Compound; Space group; Functional; Result
C7H5ClN4O; P21/c; r2SCAN+rVV10; calculated min. direct gap 3.77 eV
CsSr2BiO5; Immm; r2SCAN shifted to the HSE06 gap; "energy at which direct absorption first reaches 1 per micrometre 3.43 eV; calculated onset energy in excess of the band gap E_g 0.66 eV; energy at which direct absorption first reaches 10 per micrometre 3.84 eV; direct absorption coefficient at 589 nm 0.00 per μm; ideal solar cell efficiency for a 0.5 μm thick absorber with direct absorption only 2.1 %"
inverse spinel CuGa2O4; P4122, No. 91; r²SCAN; "closest Ga–O contact distance 1.84 Å; closest Cu–O contact distance 1.97 Å"
ZrPd5Pt6; Immm; r²SCAN; electronic density of states N(E_F) with SO coupling 1.14 per eV per atom